Computed values

Calculations on the band of the O-H stretch of weakly hydrogen-bonded OH bonded to Si (the higher in wavenumber of 2 such; 2 modes per cell) at the reacting site before the step Hf-O-H* + HfCl4 → Hf-O-HfCl3* + HCl (earlier: HfCl4 binds at O-H and loses Cl as HCl, then H2O replaces the grafted group's Cl with OH, releasing HCl (three times)) on low-cristobalite SiO2(101) (single-silanol coverage: 4.9 nm⁻²) (1.6 nm² cell) with DFT (PBEsol) yield a mean length of the stretching bonds of 0.978 Å.
Calculations on an O atom (bonded to C, and to Hf of the surface) of intact adsorbed acetic acid on a-HfO2 with F coverage of 6.7 nm⁻² (coverage 0.84 per nm²) with PBEsol ΔSCF on r²SCAN+rVV10 geometries (remark: not checked against measurements; one small patch, and a learned potential made the glass; the surface is metastable, as it has a lower form; at best metastable, as a reacted form is lower; a bond of the surface opens) yield a core-level O 1s binding-energy shift (relative to O bonded to C in gaseous AcOH) of 0.51 eV.